According to a collision-limit estimate on ωB97M-V//PBE0-D3(BJ), the gas-phase reaction SnF3Cl → SnF3 + Cl (remark: not checked against measurements) has a log10 of an upper bound on the high-pressure rate constant in s⁻¹ (200 °C) of -21.6, a log10 of an upper bound on the high-pressure rate constant in s⁻¹ (300 °C) of -14.9 and a log10 of an upper bound on the high-pressure rate constant in s⁻¹ (400 °C) of -10.2.

According to a collision-limit estimate on PBE0-D3(BJ), the gas-phase reaction HfCl3(OtBu) → HfCl2(OtBu) + Cl (remark: not checked against measurements) has a log10 of an upper bound on the high-pressure rate constant in s⁻¹ (200 °C) of -38.4, a log10 of an upper bound on the high-pressure rate constant in s⁻¹ (300 °C) of -28.6 and a log10 of an upper bound on the high-pressure rate constant in s⁻¹ (400 °C) of -21.8.

According to a collision-limit estimate on CCSD(T)//PBE0-D3(BJ), the gas-phase reaction Ga(iPr-amd) → Ga + iPr-amd (iPr-amd: N,N'-diisopropylacetamidinato) (remark: not checked against measurements) has a log10 of an upper bound on the high-pressure rate constant in s⁻¹ (200 °C) of -23.2, a log10 of an upper bound on the high-pressure rate constant in s⁻¹ (300 °C) of -16.2 and a log10 of an upper bound on the high-pressure rate constant in s⁻¹ (400 °C) of -11.3.

According to a collision-limit estimate on CCSD(T)//PBE0-D3(BJ), the gas-phase reaction TaF(OH)4 → TaF(OH)3 + OH (remark: not checked against measurements) has a log10 of an upper bound on the high-pressure rate constant in s⁻¹ (200 °C) of -34.3, a log10 of an upper bound on the high-pressure rate constant in s⁻¹ (300 °C) of -24.9 and a log10 of an upper bound on the high-pressure rate constant in s⁻¹ (400 °C) of -18.3.

According to a collision-limit estimate on CCSD(T)//PBE0-D3(BJ), the gas-phase reaction As(iPr)3 → As(iPr)2 + iPr (remark: not checked against measurements) has a log10 of an upper bound on the high-pressure rate constant in s⁻¹ (200 °C) of -6.6, a log10 of an upper bound on the high-pressure rate constant in s⁻¹ (300 °C) of -1.9 and a log10 of an upper bound on the high-pressure rate constant in s⁻¹ (400 °C) of 1.4.

According to a collision-limit estimate on r²SCAN-D4//PBE0-D3(BJ), the gas-phase reaction CrO2H2 → CrO2H + H (remark: not checked against measurements) has a log10 of an upper bound on the high-pressure rate constant in s⁻¹ (200 °C) of -8.5, a log10 of an upper bound on the high-pressure rate constant in s⁻¹ (300 °C) of -4.0 and a log10 of an upper bound on the high-pressure rate constant in s⁻¹ (400 °C) of -0.9.

According to a collision-limit estimate on ωB97M-V//PBE0-D3(BJ), the gas-phase reaction In(OAc) → In + OAc (remark: not checked against measurements; spin-orbit coupling is treated only roughly) has a log10 of an upper bound on the high-pressure rate constant in s⁻¹ (200 °C) of -31.1, a log10 of an upper bound on the high-pressure rate constant in s⁻¹ (300 °C) of -22.9 and a log10 of an upper bound on the high-pressure rate constant in s⁻¹ (400 °C) of -17.1.

According to a collision-limit estimate on ωB97M(2)//PBE0-D3(BJ), the gas-phase reaction Sb(NMe2)2 → Sb(NMe2) + NMe2 (remark: not checked against measurements; a ground state's spin is unsure) has a log10 of an upper bound on the high-pressure rate constant in s⁻¹ (200 °C) of -3.8, a log10 of an upper bound on the high-pressure rate constant in s⁻¹ (300 °C) of 0.2 and a log10 of an upper bound on the high-pressure rate constant in s⁻¹ (400 °C) of 3.1.

According to a collision-limit estimate on ωB97M(2)//PBE0-D3(BJ), the gas-phase reaction CH2F2 → CH2F + F (remark: not checked against measurements) has a log10 of an upper bound on the high-pressure rate constant in s⁻¹ (200 °C) of -37.2, a log10 of an upper bound on the high-pressure rate constant in s⁻¹ (300 °C) of -27.6 and a log10 of an upper bound on the high-pressure rate constant in s⁻¹ (400 °C) of -20.9.

At the a collision-limit estimate on CCSD(T)//PBE0-D3(BJ) level, the gas-phase reaction HfF(OMe)3 → Hf(OMe)3 + F (remark: not checked against measurements) shows a log10 of an upper bound on the high-pressure rate constant in s⁻¹ (200 °C) of -54.7, a log10 of an upper bound on the high-pressure rate constant in s⁻¹ (300 °C) of -41.8 and a log10 of an upper bound on the high-pressure rate constant in s⁻¹ (400 °C) of -32.7.

At the a collision-limit estimate on ωB97M-V//PBE0-D3(BJ) level, the gas-phase reaction Ba(guan)2 → Ba(guan) + guan (guan: N,N'-diisopropyl-2-dimethylamidoguanidinato) (remark: not checked against measurements) shows a log10 of an upper bound on the high-pressure rate constant in s⁻¹ (200 °C) of -22.7, a log10 of an upper bound on the high-pressure rate constant in s⁻¹ (300 °C) of -15.1 and a log10 of an upper bound on the high-pressure rate constant in s⁻¹ (400 °C) of -9.7.

According to a collision-limit estimate on ωB97M-V//PBE0-D3(BJ), the gas-phase reaction Ti(NMe2)3(OSiH3) → Ti(NMe2)2(OSiH3) + NMe2 (remark: not checked against measurements; unsure, as CCSD(T) disagrees) has a log10 of an upper bound on the high-pressure rate constant in s⁻¹ (200 °C) of -13.9, a log10 of an upper bound on the high-pressure rate constant in s⁻¹ (300 °C) of -7.9 and a log10 of an upper bound on the high-pressure rate constant in s⁻¹ (400 °C) of -3.7.